Simulation summary

PBEsol gives a (100) slab of GaPdMg (#62) (slab thickness = 8.7 Å) a theoretical band gap of 0.00 eV. LDA gives a (001) slab of SnInZr (#63) (slab thickness = 8.3 Å) a theoretical band gap of 0.00 eV. r2SCAN+D3(BJ)-ATM gives a (100) slab of MoNb7 (#139) (slab thickness = 6.9 Å) a theoretical band gap of 0.00 eV. r2SCAN predicts that a (110) slab of ThSe (#221) (slab thickness = 20.4 Å) has a theoretical band gap of 0.00 eV. When bulk ThSe (Fm-3m) is measured, the band gap is 0 eV (a metal, no gap). r2SCAN gives Sn2CuAg8 (#12) a theoretical band gap of 0.00 eV. rVV10 gives Mg4Co (#221) a theoretical band gap of 0.00 eV. PBEsol+DMFT predicts that Rh2IrVY2 (#12) has a theoretical band gap of 0.00 eV. PBEsol predicts that the (100) surface of Cs4RuO4 (I4/m) (12.8 Å film) (remark: not the ground state) has a theoretical band gap of 0.27 eV.